Calculated properties

We ran GGA-PBEsol on Ca4ZrPd5 (P4/mmm) and found that its formation energy is -0.6 eV/atom.

When wurtzite ZnSe (P63mc) is calculated with HSE, the theoretical widest gap near the Fermi level is 2.381 eV and the theoretical gap between filled and empty levels is 2.381 eV. As measured, ZnSe (P63mc) has a band gap of 2.8 eV (wurtzite, 300 K, direct).